Q: What does GGA-PBEsol give for cerium-doped HfO2 in the polar Pca2_1 phase, Ce on 6.25% of cation sites ((111) film at +3% biaxial strain, one quasi-random Hf30Ce2O64 cell, single domain, axis 1 the long one and 3 along the polarization as counted from fluorite) (remark: not checked against measurements; functionals disagree widely)?
A: The d33,f (clamped film, out-of-plane) is -0.33 pm/V.

Q: What does DFT-LDA give for wurtzite GaN with 16.7% La on the cation sublattice ((0001) film at +3% biaxial strain, one quasi-random Ga40La8N48 cell, single domain) (remark: the same calculation in r2SCAN+rVV10 missed its lab check)?
A: The d33,f (clamped film, out-of-plane) is 5.31 pm/V.

Q: What does r2SCAN+rVV10 give for wurtzite ZnO with Ca on 41.7% of the cation sites (stress-free, one quasi-random Zn28Ca20O48 cell, single domain) (remark: this method missed its lab check)?
A: The d33,f (clamped film, along c) is 24.63 pm/V.

Q: What does r²SCAN give for magnesium-doped ZrO2 in the polar Pca2_1 phase, Mg on 6.25% of cation sites with compensating V_O on 3.12% of O sites ((001) film at +2% biaxial strain, one quasi-random Zr30Mg2O62 cell, single domain, axis 1 the long one and 3 along the polarization as counted from fluorite) (remark: not checked against measurements; the polar phase is strongly distorted)?
A: The d33,f (clamped film, out-of-plane) is -7.08 pm/V.

Task: estimate the r²SCAN result for yttrium-doped Hf0.5Zr0.5O2 in the polar Pca2_1 phase, Y on 6.25% of cation sites with compensating V_O on 1.56% of O sites ((111) film at -3% biaxial strain, one quasi-random Hf15Zr15Y2O63 cell, single domain, axis 1 the long one and 3 along the polarization as counted from fluorite) (remark: not checked against measurements).
Answer: d33,f (clamped film, out-of-plane) -5.26 pm/V

Task: estimate the r²SCAN result for wurtzite AlN with O on 6.25% of the anion sites and compensating vacancies on 2.08% of the cation sites ((0001) film at +3% biaxial strain, Al47N45O3 cell, single domain) (remark: the same calculation in r2SCAN+rVV10 missed its lab check).
Answer: d33,f (clamped film, out-of-plane) 7.49 pm/V

Task: estimate the DFT-LDA result for wurtzite AlN with 25% Sc on the cation sublattice ((0001) film at +2% biaxial strain, one quasi-random Al36Sc12N48 cell, single domain) (remark: not checked against measurements).
Answer: d33,f (clamped film, out-of-plane) 18.39 pm/V

Task: estimate the r2SCAN+rVV10 result for titanium-doped HfO2 in the polar Pca2_1 phase, Ti on 12.5% of cation sites ((001) film at -2% biaxial strain, one quasi-random Hf28Ti4O64 cell, single domain, axis 1 the long one and 3 along the polarization as counted from fluorite) (remark: not checked against measurements).
Answer: d33,f (clamped film, out-of-plane) -1.67 pm/V

Q: What does r2SCAN+rVV10 give for barium-doped HfO2 in the polar Pca2_1 phase, Ba on 3.12% of cation sites with compensating V_O on 1.56% of O sites ((001) film at +2% biaxial strain, one quasi-random Hf31BaO63 cell, single domain, axis 1 the long one and 3 along the polarization as counted from fluorite) (remark: not checked against measurements)?
A: The d33,f (clamped film, out-of-plane) is -6.07 pm/V.

Task: estimate the r²SCAN result for the noncentrosymmetric orthorhombic Pca2₁ polymorph of HfO2 ((011) film at -1% biaxial strain, single domain, axis 1 the long one and 3 along the polarization as counted from fluorite) (remark: not checked against measurements).
Answer: d33,f (clamped film, out-of-plane) -0.85 pm/V

Q: What does r2SCAN+rVV10 give for wurtzite GaN with Mg on 8.33% of the cation sites and Ti on 8.33% of the cation sites ((0001) film at -2% biaxial strain, one quasi-random Ga40Mg4Ti4N48 cell, single domain) (remark: this method missed its lab check)?
A: The d33,f (clamped film, out-of-plane) is 1.74 pm/V.

Q: What does GGA-PBEsol give for aluminum-doped ZrO2 in the polar Pca2_1 phase, Al on 6.25% of cation sites with compensating V_O on 1.56% of O sites ((111) film at 0% biaxial strain, one quasi-random Zr30Al2O63 cell, single domain, axis 1 the long one and 3 along the polarization as counted from fluorite) (remark: not checked against measurements; functionals disagree widely)?
A: The d33,f (clamped film, out-of-plane) is -4.17 pm/V.

Q: What does DFT-LDA give for wurtzite ZnO with 25% Be on the cation sublattice ((0001) film at -1% biaxial strain, one quasi-random Zn36Be12O48 cell, single domain) (remark: the same calculation in r2SCAN+rVV10 missed its lab check)?
A: The d33,f (clamped film, out-of-plane) is 3.49 pm/V.

Task: estimate the DFT-LDA result for magnesium-doped HfO2 in the polar Pca2_1 phase, Mg on 3.12% of cation sites with compensating V_O on 1.56% of O sites ((111) film at -3% biaxial strain, one quasi-random Hf31MgO63 cell, single domain, axis 1 the long one and 3 along the polarization as counted from fluorite) (remark: not checked against measurements).
Answer: d33,f (clamped film, out-of-plane) -2.94 pm/V

Task: estimate the r²SCAN result for yttrium-doped Hf0.5Zr0.5O2 in the polar Pca2_1 phase, Y on 12.5% of cation sites with compensating V_O on 3.12% of O sites ((111) film at 0% biaxial strain, one quasi-random Hf14Zr14Y4O62 cell, single domain, axis 1 the long one and 3 along the polarization as counted from fluorite) (remark: not checked against measurements).
Answer: d33,f (clamped film, out-of-plane) -0.19 pm/V

Q: What does r2SCAN+rVV10 give for wurtzite AlN with 33.3% Y on the cation sublattice ((0001) film at 0% biaxial strain, one quasi-random Al32Y16N48 cell, single domain) (remark: this method missed its lab check)?
A: The d33,f (clamped film, out-of-plane) is 9.25 pm/V.